First-principles data

1. InAlP2 [Aem2], Pb substituting for In (site 1 of 2), 1 in 8: optB88-vdW (remark: doubtful: it includes the strain energy of another functional's geometry) substitution energy E_sub 1.43 eV
2. Ge1 Hf2 [#140], Li_Ge, 1 in 8: vdW-DF3-opt1 (remark: doubtful: it includes the strain energy of another functional's geometry) substitution energy E_sub 3.01 eV
3. C6 Cr1 Mo3 Ta2 [#156], Si_C (site 1 of 6), 1 in 24: r²SCAN+SOC (remark: doubtful: it includes the strain energy of another functional's geometry) substitution energy E_sub 3.04 eV
4. Ga8 Sr3 [#12], Sn_Ga (site 2 of 4), 1 in 24: r2SCAN substitution energy E_sub -0.07 eV
5. Pt1 Rh1 Si1 [#216], Au_Pt, 1 in 8: r²SCAN+SOC substitution energy E_sub 1.02 eV
6. Cd4 Hg3 Te7 [#5], vanadium substitutional on cadmium (site 3 of 4), 1 in 8: r2SCAN substitution energy E_sub 0.85 eV
7. ordered PtS₀.₄Se₀.₆Te [#156], Sb_Te (site 4 of 5), 1 in 15: rVV10 substitution energy E_sub -0.07 eV
8. Br3 In1 Sn1 [#161], Mn_In, 1 in 6: PBEsol substitution energy E_sub 1.61 eV
9. Cr2 O11 Ta2 [#166], S_O (site 3 of 3), 1 in 22: HSE06 (remark: doubtful: it includes the strain energy of another functional's geometry) substitution energy E_sub 2.33 eV
10. L12 Au₃Cu, Rh_Au, 1 in 24: optB86b-vdW (remark: doubtful: it includes the strain energy of another functional's geometry) substitution energy E_sub 0.14 eV
11. Ir6 Ta7 [#166], W_Ta (15-fold site), 1 in 28: PBEsol substitution energy E_sub 0.90 eV
12. palladium sulfide [#164], P_S, under +2% of biaxial strain in the (0001) plane, 1 in 18: PET-MAD-S 1.6 (machine-learned potential) substitution energy E_sub -0.41 eV
13. Pt12PdIn3 [P4/mmm], Mg substituting for In (site 1 of 2), 1 in 6: PET-OMAD-S (machine-learned potential) substitution energy E_sub -0.74 eV
14. N1 Ni2 Si2 Sr1 [#139], Ca_Sr, 1 in 5: PBEsol substitution energy E_sub -0.05 eV
15. Cd1 S4 Te2 Zn5 [#156], P_S (site 4 of 4), 1 in 16: r²SCAN+SOC (remark: doubtful: it includes the strain energy of another functional's geometry) substitution energy E_sub 2.14 eV
16. Cd2 Se1 Te2 Zn1 [#156], Sb_Te (site 3 of 4), 1 in 16: PET-OMat-S (machine-learned potential) substitution energy E_sub 1.35 eV
17. AlB2-type VB2 [P6/mmm], Co substituting for V, 1 in 8: PBEsol substitution energy E_sub 2.79 eV
18. Re2SSe3 [P-1], P substituting for Se (site 2 of 3), 1 in 18: rev-vdW-DF2 (remark: doubtful: it includes the strain energy of another functional's geometry) substitution energy E_sub 1.11 eV
19. Ge2 Sb1 Se3 Y6 [#2], I_Se (site 2 of 2), 1 in 12: HSE06 substitution energy E_sub 1.98 eV
20. Ti5NbC3N3 [P3m1], O substituting for N (site 3 of 3), 1 in 12: r²SCAN+D3(BJ)-ATM substitution energy E_sub -1.94 eV
21. In3 Ir1 [#63], Hg_In (3-fold site), 1 in 18: r2SCAN substitution energy E_sub 0.56 eV
22. Mg2Cd3S3Se2 [Cm], P substituting for S (next to 1 Cd and 3 Mg), 1 in 9: r2SCAN substitution energy E_sub 3.21 eV
23. L10 AuCu [P4/mmm], W substituting for Cu, 1 in 16: r²SCAN+SOC substitution energy E_sub 2.46 eV
24. silver thiophosphate [#31], Sn_Ag (site 1 of 2), 1 in 12: HSE06 (remark: doubtful: it includes the strain energy of another functional's geometry) substitution energy E_sub 1.26 eV
25. chalcopyrite cadmium tin arsenide, Ga_Cd, 1 in 8: rev-vdW-DF2 (remark: doubtful) substitution energy E_sub -0.07 eV
26. ordered Hg₀.₅Zn₀.₅S [#115], Ga_Hg, 1 in 8: HSE06 (remark: doubtful: it includes the strain energy of another functional's geometry) substitution energy E_sub -0.02 eV
27. Cu1 Fe1 Ge4 [#69], Mo_Fe, 1 in 4: MS-PBEl (remark: doubtful: it includes the strain energy of another functional's geometry) substitution energy E_sub 0.62 eV
28. Au1 P5 Sr8 [#82], Se_P (site 2 of 2), 1 in 10: HSE06 (remark: doubtful: it includes the strain energy of another functional's geometry) substitution energy E_sub -1.33 eV
29. ordered Sr₀.₅Ca₀.₅I₂ [#10], Br_I (next to 1 Ca and 2 Sr), 1 in 16: rVV10 substitution energy E_sub -0.48 eV
30. Ag2 Au2 Sr1 [#139], Pd_Ag, 1 in 10: PET-MAD-S 1.6 (machine-learned potential) substitution energy E_sub -0.18 eV
31. Au1 Ga1 S2 [#166], N_S, 1 in 14: PBEsol substitution energy E_sub 2.20 eV
32. L21 MnCo₂Sn, Zn_Co, 1 in 16: r2SCAN substitution energy E_sub 0.45 eV